Task: estimate the DFT (PBEsol) result for a (100) slab of In6P5As (C2, No. 5) (6.3 Å thick film).
Answer: surface energy γ 0.73 J/m^2

Q: What does DFT (PBEsol) give for a (11-20) slab of BaCu2Si (P63/mmc, No. 194) (10.3 Å thick film)?
A: The surface energy γ is 0.96 J/m^2.

Task: estimate the PET-OMat-S (machine-learned potential) result for the (010) surface of Y2Ni2Ga (Immm) (10.6 Å film).
Answer: surface energy γ 1.30 J/m^2

Q: What does MACE-MPA-0 (machine-learned potential) give for a (101) slab of PdAg4Zn5 (P4/mmm, No. 123) (12.1 Å thick film)?
A: The surface energy γ is 0.99 J/m^2.

Q: What does r2SCAN meta-GGA give for a (10-10) slab of ZrNiGa (P-62m, No. 189) (5.9 Å thick film)?
A: The surface energy γ is 2.30 J/m^2.

Task: estimate the DFT (PBEsol) result for a (010) slab of Au2GaSn2 (Cmc21, No. 36) (13.0 Å thick film).
Answer: surface energy γ 0.56 J/m^2

Task: estimate the HSE12 result for the (010) surface of Ca2GaGeAs (P21/m) (8.3 Å film) (remark: doubtful: it includes the strain energy of another functional's geometry).
Answer: surface energy γ 0.82 J/m^2

Q: What does vdW-DF3-opt2 give for a (010) slab of HfSnGe2O8 (Cmmm, No. 65) (9.9 Å thick film) (remark: doubtful: it includes the strain energy of another functional's geometry)?
A: The surface energy γ is 1.46 J/m^2.

Q: What does HISS give for the (110) surface of Fr2TlAlF6 (Fm-3m) (12.9 Å film) (remark: doubtful: it includes the strain energy of another functional's geometry)?
A: The surface energy γ is 0.24 J/m^2.

Q: What does r2SCAN meta-GGA give for a (001) slab of Zr2CuGe4 (Cmcm, No. 63) (7.5 Å thick film)?
A: The surface energy γ is 1.52 J/m^2.

Task: estimate the r2SCAN+D3(BJ)-ATM result for the (10-10) surface of MgCu2 (P63/mmc) (12.8 Å film).
Answer: surface energy γ 1.53 J/m^2

Q: What does WC give for the (110) surface of Na3LiWO5 (P-1) (8.7 Å film) (remark: doubtful: it includes the strain energy of another functional's geometry)?
A: The surface energy γ is 0.43 J/m^2.

Task: estimate the HSE06 hybrid DFT result for a (11-20) slab of SrLaCu2As2 (P-3m1, No. 164) (6.2 Å thick film) (remark: doubtful: it includes the strain energy of another functional's geometry).
Answer: surface energy γ 1.04 J/m^2

Task: estimate the HSE06 hybrid DFT result for a (100) slab of Pb3Sn2S4Se (I4mm, No. 107) (8.3 Å thick film) (remark: doubtful: it includes the strain energy of another functional's geometry).
Answer: surface energy γ 0.12 J/m^2

Task: estimate the r2SCAN meta-GGA result for a (101) slab of Ti4IrRh (P4/mmm, No. 123) (8.7 Å thick film).
Answer: surface energy γ 2.52 J/m^2

Q: What does r2SCAN meta-GGA give for a (010) slab of CuHgInTe3 (Cm, No. 8) (11.1 Å thick film)?
A: The surface energy γ is 0.27 J/m^2.